Computed values

orthorhombic LaAcBeS₄ (lanthanum actinium beryllium sulfide) in Imma / r2SCAN meta-GGA / TD-DFT reflectivity R at λ = 58.4 nm 6.1 % / TD-DFT reflectivity R at λ = 30.4 nm 0.43 % / TD-DFT optical penetration depth δp at λ = 58.4 nm 12.3 nm / TD-DFT optical penetration depth δp at λ = 30.4 nm 89.1 nm
hexagonal BCRe₈ in P6̄m2 / r2SCAN meta-GGA / TD-DFT reflectivity R at λ = 58.4 nm 47.8 % / TD-DFT reflectivity R at λ = 30.4 nm 0.39 % / TD-DFT optical penetration depth δp at λ = 58.4 nm 4.2 nm / TD-DFT optical penetration depth δp at λ = 30.4 nm 38.9 nm